Within ωB97M-V//ωB97X-D3(BJ), the gas-phase dissociation Sc(OMe)3⁻ → Sc(OMe)2⁻ + OCH3 (remark: not checked against measurements) is found to have an energy of dissociation at 0 K of 4.35 eV.

Within ωB97M-V//ωB97X-D3(BJ), the gas-phase reaction RhCl(CO)₃⁻ → Rh(CO)₃ + Cl⁻ (remark: not checked against measurements) is found to have an energy of dissociation at 0 K of 1.57 eV.

Within ωB97M-V//ωB97X-D3(BJ), the gas-phase dissociation Ru(NMe2)3⁻ → Ru(NMe2)2 + NMe2⁻ (remark: not checked against measurements) is found to have an energy of dissociation at 0 K of 3.11 eV.

the fragmentation pathway [IrFCl₃]⁺ → IrFCl₂ + [Cl]⁺ (gas phase) was studied in ωB97M-V//ωB97X-D3(BJ) (remark: not checked against measurements), where its energy of dissociation at 0 K equals 5.22 eV.

Within ωB97M-V//ωB97X-D3(BJ), the unimolecular decomposition of the free AlI₃ cation to I + AlI₂⁺ (remark: not checked against measurements) is found to have an energy of dissociation at 0 K of 1.07 eV.

Within ωB97M-V//ωB97X-D3(BJ), the gas-phase dissociation AlCl2(NEtMe)⁻ → AlCl2⁻ + NEtMe (remark: not checked against measurements) is found to have an energy of dissociation at 0 K of 2.18 eV.

formation of the GeCl(NH₂)₂⁻ product ion from gas-phase GeCl(NH₂)₃⁻ by NH₂ loss was studied in ωB97M-V//ωB97X-D3(BJ) (remark: not checked against measurements), where its energy of dissociation at 0 K equals 1.29 eV.

the gas-phase dissociation AcOMe⁺ → OAc + CH3⁺ (parent molecule: methyl acetate) was studied in ωB97M-V//ωB97X-D3(BJ) (remark: not checked against measurements), where its energy of dissociation at 0 K equals 3.45 eV.

Within ωB97M-V//ωB97X-D3(BJ), the gas-phase dissociation Hf(NMe2)2(OH)2⁺ → Hf(NMe2)(OH)2⁺ + NMe2 (remark: not checked against measurements) is found to have an energy of dissociation at 0 K of 2.78 eV.

the gas-phase dissociation ZrCp(OH)2⁺ → Zr(OH)2⁺ + Cp was studied in ωB97M-V//ωB97X-D3(BJ) (remark: not checked against measurements), where its energy of dissociation at 0 K equals 4.80 eV.

formation of the SnF₂⁻ product ion from gas-phase SnF₂(OH)⁻ by OH loss was studied in ωB97M-V//ωB97X-D3(BJ) (remark: not checked against measurements), where its energy of dissociation at 0 K equals 4.25 eV.

the gas-phase dissociation Si(vinyl)F⁻ → SiF⁻ + C2H3 was studied in ωB97M-V//ωB97X-D3(BJ) (remark: not checked against measurements), where its energy of dissociation at 0 K equals 3.61 eV.

the gas-phase dissociation SiCpF3⁺ → SiF3 + Cp⁺ was studied in ωB97M-V//ωB97X-D3(BJ) (remark: not checked against measurements), where its energy of dissociation at 0 K equals 3.22 eV.

the reaction LaCl⁺(g) → La⁺(g) + Cl(g) was studied in ωB97M-V//ωB97X-D3(BJ) (remark: not checked against measurements; an atom's spin-orbit lowering may be too small), where its energy of dissociation at 0 K equals 4.99 eV.

the gas-phase dissociation SiMe(SiH3)⁻ → Si(SiH3) + CH3⁻ was studied in ωB97M-V//ωB97X-D3(BJ) (remark: not checked against measurements), where its energy of dissociation at 0 K equals 4.27 eV.

the gas-phase dissociation CuCp(py)⁺ → CuCp⁺ + pyridine (py: pyridine) was studied in ωB97M-V//ωB97X-D3(BJ) (remark: not checked against measurements; the double hybrid and the other functionals disagree), where its energy of dissociation at 0 K equals 2.53 eV.